DFT results

Calculations on bond scission in a free Ga(OH₂) molecule yielding Ga and H₂O with B2GP-PLYP-D3(BJ)//ωB97X-D3(BJ) (remark: not checked against measurements) yield a bond dissociation energy at 0 K of 0.19 eV. With transition-state theory on optB88-vdW//r2SCAN+rVV10, we obtain for the reaction MoO2Cl2 → MoO2Cl* + Cl* at a full inhibitor layer of aniline (bound by aniline → aniline*; 0.9 per nm²) on a-Al₂O₃ with 7.2 F/nm² (in-plane cell area 1.11 nm², pressure of the gas 10 Pa) (remark: not checked against measurements; from a constrained structure, not a true saddle; in the adsorbed product the ligand only bridges to the surface; one patch of a glass that a learned potential made; the constraint may raise the top; the product can fall back, so it assumes a further step that takes 1 s; the slab has a lower form; with estimated vibrations) a log10(r_net / s⁻¹) per site at 250 °C, competing reactions neglected of -8.2, a log10(r_net / s⁻¹) per site at 400 °C, competing reactions neglected of -9.4 and a log10(r_net / s⁻¹) per site at 550 °C, competing reactions neglected of -10.0. With ωB97M-V//ωB97X-D3(BJ), we obtain for AlCl₂(NCO)⁺ → AlCl(NCO)⁺ + Cl (gas phase) (remark: not checked against measurements) a dissociation energy D_0 of 1.70 eV. Calculations on Sb_3 on tetragonal W₂N (β-Mo₂N type), clean (001) surface (most stable cluster geometry obtained, surface reaction not included) with PBEsol (remark: the same calculation in r2SCAN+rVV10 missed its lab check; the surface is metastable, as it has a lower form) yield a cluster binding energy per atom vs. separated adatoms on the surface (positive = bound) of -0.81 eV, an energy cost of splitting off one atom as an isolated adatom of -0.11 eV and a cohesive energy per atom of the adsorbed cluster, including its bonding to the surface, vs. free atoms (positive = bound) of 4.43 eV.